Compound & System & Theory & Remark & Infrared intensity (per cell, field normal to the surface) [km/mol] \\
\hline
α-cristobalite SiO2(101) with 4.9 single silanols per nm² & band of the antisymmetric Ru-C stretch of CH bonded to two C and Ru (one mode per cell) at the reacting site after the step O-H* + Ru(EtCp)(dmpd) → O-Ru(EtCp)* + Hdmpd (dmpd = 2,4-dimethylpentadienyl), 1.6 nm² cell & DFT-PBEsol & not checked against measurements; the product may have lower forms & 1.4 \\